DFT results

Crystal  Space group  Method  Remark  Result
RuCoY2Si2  P-4m2  r²SCAN  -  states at the Fermi level per eV per atom of its element (Y 4d) 0.66; states at the Fermi level per eV per atom of its element (Co 3d) 0.36; states at the Fermi level per eV per atom of its element (Ru 4d) 0.28; states at the Fermi level per eV per atom of its element (Si 3p) 0.18
Rb4CoSi2O7  P-1  r2SCAN+U  -  mean spins with what they induce (Co) 3 μB
In9Ni4Sc11  Cmmm  r²SCAN  -  nearest neighbours (Sc–Ni) 2.59 Å; nearest neighbours (Ni–In) 2.85 Å; nearest neighbours (Sc–In) 2.96 Å
NpNiMgO6  C2/c  r2SCAN+U  -  electron mass (along b) 16 m_e; electron mass (along a) 26 m_e
PdRh5Hf6  Immm  r²SCAN  -  states at the Fermi level per eV per atom of its element (Hf 5d) 0.67; states at the Fermi level per eV per atom of its element (Rh 4d) 0.48; states at the Fermi level per eV per atom of its element (Pd 4d) 0.17
Ca2CuO2Br2  I4/mmm  r2SCAN+rVV10  -  electron density of states mass 2.5 m_e; effective density of conduction states at 300 K 1e+20 per cm³; distance to the next conduction band of its spin 3.20 eV; hole mass 0.58 m_e; hole density of states mass 2.4 m_e; effective density of valence states at 300 K 9.4e+19 per cm³
C12H8Br2CoN4  Pnnm  r2SCAN+rVV10  -  nearest neighbours (C–H) 1.08 Å; nearest neighbours (C–N) 1.16 Å; nearest neighbours (C–C) 1.38 Å; nearest neighbours (Co–N) 2.12 Å; nearest neighbours (Co–Br) 2.60 Å
MgCrVP2O8F2  P1  r2SCAN+U  -  volume 11.6 Å³ per atom
Cu6CoO8  Fm-3m  r2SCAN+U  -  unscreened plasma energy of free electrons 1.77 eV; sunlight absorbed by an opaque piece 76 %; daylight through a 10 nm film 69 %; mean interband ε2 from 800 to 2500 nm 6.3
InNiMg3  C2/m  r²SCAN  -  permittivity at 633 nm (ε1) -12; permittivity at 633 nm (ε2) 20
Sc8C3S4F  R-3m  r²SCAN  -  mean interband ε2 from 800 to 2500 nm 9.0
Cu3Nb  Pmmn  r²SCAN  -  absorption of a small sphere in water (400 to 700 nm) 14 μm²/μm³; absorption of a small sphere in water (700 to 1350 nm) 4.4 μm²/μm³
GaRu3Sc4  R-3m  r²SCAN  -  bulk modulus 135 GPa
C20H10La2O18  P-1  r2SCAN+rVV10  -  elastic constant (C11) 72.9 GPa; elastic constant (C12) 44.7 GPa; elastic constant (C13) 34.8 GPa; elastic constant (C22) 127 GPa; elastic constant (C23) 34.7 GPa; elastic constant (C33) 42.2 GPa
SnZnCaAs2  Cmc21  r²SCAN  -  elastic constant (C11) 110 GPa; elastic constant (C12) 28.5 GPa; elastic constant (C13) 19.9 GPa; elastic constant (C22) 66.7 GPa; elastic constant (C23) 33.5 GPa; elastic constant (C33) 81.1 GPa
CrKP2O5S2  C2  r²SCAN  -  quadrupole coupling size (S) 26.5 MHz; highest NQR line (S) 14.2 MHz
Nb2CuLaO7Br  P4/mmm  r²SCAN  -  mean electron effective mass 1.60 electron masses
SnAg4Mg2  Immm  r²SCAN  -  reflectance (450 nm) 68 %; reflectance (550 nm) 68 %; reflectance (633 nm) 68 %; reflectance (650 nm) 69 %
Cu5MgSc4  P4/mmm  r²SCAN  -  electrons per atom (filled shells, Sc 3d) 2.0; band centre from the Fermi level (filled shells, Sc 3d) -1.93 eV; electrons per atom (filled shells, Cu 3d) 9.7; band centre from the Fermi level (filled shells, Cu 3d) -3.33 eV
PbSr2  Pnma  r²SCAN  -  shear modulus 15.1 GPa; Young's modulus 37.7 GPa; Poisson ratio 0.25; density 5.41 g/cm³; hydrostatic bulk modulus 24.5 GPa; universal anisotropy index 0.37
Rb2ZnCoF6  Fm-3m  HSE06  -  computed band gap 5.17 eV
Ir3VHf4  I4/mmm  r²SCAN  -  resistivity times mean free path along worst axis 27.3 ×10⁻¹⁶ Ω m²; spin polarisation of current 35 %
Zn3MgY4  Pmmm  r²SCAN  metallic, and in good metals electrons carry most of the heat  bulk over shear modulus 1.74; longitudinal sound speed 4.53 km/s; transverse sound speed 2.58 km/s; mean sound speed 2.87 km/s; Debye temperature 297 K; minimum lattice thermal conductivity 0.65 W/(m K)
Fe3La2CaO9  Pnma  r2SCAN+U  -  volume 11.7 Å³ per atom